First-principles data

compound, space group, case, functional, remark, result
bare monoclinic HfO2(-111), -, "F atom (bonded to S; one of 5 alike) of intact adsorbed SF6, coverage 0.76 per nm²", PBEsol ΔSCF on r²SCAN+rVV10 geometries, "not checked against measurements; less sure, as electrons probably drifted into a level that the hole pulls down", F 1s core-level shift with respect to S-bound F in gaseous SF6 -0.47 eV
amorphous In-Ga-Zn-O (In:Ga:Zn = 2:1:3), -, "O atom (bonded to 3 In and 1 Zn; 3.68 Å from the defect) at an O vacancy holding one H (charge +1; as H on metal; the missing O was bonded to 1 In, 2 Ga and 1 Zn; nearest metals Ga at 1.8 Å, Zn at 2.0 Å, Ga at 2.3 Å, In at 2.6 Å and In at 3.3 Å)", DFT-r2SCAN, such values missed their lab check; a learned potential made the glass, C_Q (e²qQ/h) of ¹⁷O 2.86 MHz; EFG tensor asymmetry 0.28
TiCl4 adsorbed on bare rutile SnO2(110), -, "coverage 0.78 per nm², intact", r²SCAN+rVV10, "not checked against measurements; partly dissociated, with a bond stretched by over 18%; depends on the slab's thickness; at best metastable, as a reacted form is lower in r2SCAN+rVV10", adsorption energy (negative if bound) -2.12 eV
NiAl, Pm-3m, "(5 4 -1) free surface, vicinal to (110), no surface reconstruction", r²SCAN+rVV10 on rescaled PBEsol geometries, not checked against measurements, work function 4.72 eV
α-Al2O3, -, "interstitial H complexed with the Al vacancy, charge -1, spin 1/2, about C1 symmetry, nucleus: Al with 6 O at 1.75 to 2.08 Å, 1.94 Å from the atom with the most spin", r²SCAN on HSE06 geometries, the isotropic part lacks core polarization, ²⁷Al Fermi contact coupling A_iso -14.1 MHz; ²⁷Al anisotropic hyperfine constant b (A∥ = a + 2b) 0.93 MHz
cubic Y2O3, Ia-3, "diffusion of interstitial B, path: the lowest for long-range travel, charge +3", DFT-HSE06, a rival form or path lies close; not checked against measurements, "migration volume (positive if pressure raises the barrier) -2.4 Å³; lowest slope of migration energy vs. tensile biaxial strain in the (001) plane among hop orientations -76 meV/%; maximum ∂Em/∂ε_biax over orientations, (001) plane, tensile strain positive 85 meV/%; minimum strain derivative of the migration barrier over orientations, uniaxial stress along [110] (tensile strain positive) -43 meV/%; (∂Em/∂ε)_max over orientations, uniaxial stress along [110], tension positive 94 meV/%"
reaction Ru(C2H5)(Cp)* → Ru(C2H5)* + (Cp)* on Ru(0001), -, -, harmonic transition-state theory on r²SCAN+rVV10//rev-vdW-DF2, the same calculation in rev-vdW-DF2 missed its lab check on barriers, log10 of the forward rate constant in s⁻¹ at 200 °C 9.3; log10 of the forward rate constant in s⁻¹ at 300 °C 10.1; log10 of the forward rate constant in s⁻¹ at 400 °C 10.6; log10 of the reverse reaction rate per site in s⁻¹ at unit coverages and 300 °C 3.2
Σ5 (001) twist grain boundary in bcc Nb, -, -, DFT-r2SCAN, -, shortest Nb-Nb contact 2.55 Å
gaseous RuOCl, -, name: chlorooxoruthenium, PBE0-D3(BJ)//ωB97X-D3(BJ), not checked against measurements; a ground state's spin is unsure, IP_ad 9.22 eV; E(neutral) − E(anion) with both at the neutral equilibrium geometry 1.94 eV; EA_ad 2.44 eV
SiH2I2 on clean monoclinic ZrO2(-111), -, "coverage 0.75 per nm², reacted: split into SiH2I (on O and Zr) and I (on Zr), 1 I-Si bond opened", HSE06-D3//r²SCAN+rVV10, not checked against measurements; other products may be lower, "reaction energy for chemisorption from the gas, with reaction at the surface (negative = exothermic) -3.27 eV"
dissociation of adsorbed CH4 into adsorbed CH3 and H on CHC-precovered Rh(111) (4.0 CHC per nm²), -, slab area 1.01 × 10⁻¹⁴ cm² per cell, rev-vdW-DF2, the surface itself rearranges; the layer rearranges into a lower form than its reference, "breaking C-H bond distance at the TS 1.53 Å; magnitude of the TS imaginary frequency with the slab atoms held fixed 912 cm^-1; net charge on the adsorbate at the saddle point (Bader partitioning) -0.03 e; ZPE correction to Ea,fwd -0.12 eV"
Si(001)-2×1 surface without adsorbates, -, "band of the antisymmetric B-H stretch of BH2 bonded to Si (one mode per cell) at the reacting site after the step BH3(g) → BH2* + H* (at the two atoms of one dimer (bare Si and bare Si)), computational cell 2.4 nm² in area", r²SCAN+rVV10, "not checked against measurements; this method's intensities are noisy on Si and Ge, and weak ones by twofold or more; the product may have lower forms", infrared intensity per cell for polarization perpendicular to the surface 0.1 km/mol